Simulation summary

Within DFT (r2SCAN), interstitial hydrogen in amorphous InGaZnO4 quenched at 270 K/ps (charge -1, hydroxyl O bonded to Zn at 1.97 Å and In at 2.29 and 2.50 Å, next O at 1.83 Å from H) (remark: a learned potential made the glass; this method's wavenumbers just missed their lab check) is found to have a harmonic O–H bond-stretching wavenumber of 3269 cm⁻¹, an O–H bond distance of 0.987 Å and a H Bader charge of 0.57 e.